DFT results

* TaPd2 (I4/mmm): PET-OMAD-S (machine-learned potential) elastic constant C11 233.2 GPa, elastic constant C12 253.9 GPa, elastic constant C13 143.6 GPa, elastic constant C33 362.4 GPa, elastic constant C44 84.60 GPa